According to RPBE//rev-vdW-DF2, the elementary step cyclo[C(CH2CH3)CH2CH2CH2CH]* → cyclo[C(CH2CH3)CH2CH2CHCH]* + H* on the Mo(110) surface has an activation barrier from the adsorbed reactant of 0.47 eV and an energy of the transition state relative to the gas-phase reactant of 0.51 eV.
According to RPBE//rev-vdW-DF2, the bond-breaking step CHC* → C2* + H* on oxygen-precovered ruthenium (0001), 3.9 O nm⁻² (1.02 nm² of surface per periodic cell) (remark: the layer rearranges into a higher form than its reference, and a lower one may exist) has an activation barrier from the adsorbed reactant of 1.47 eV, a reverse activation barrier from the separately adsorbed products of 0.63 eV and an energy of the transition state less that on the clean surface, both relative to the gas of 0.77 eV.
According to rev-vdW-DF2, the reaction SiHF3* → SiHF2* + F* on Si-terminated C49-TiSi2(021) (axes a < c < b) (remark: this method missed its lab check) has an activation barrier from the adsorbed reactant of 0.55 eV and an energy of the transition state relative to the gas-phase reactant of 0.34 eV.
According to rev-vdW-DF2, the reaction Mo(OH)* → MoO* + H* on Mo/Si-terminated tetragonal MoSi2(110) (remark: this method missed its lab check) has an activation barrier from the adsorbed reactant of 1.17 eV.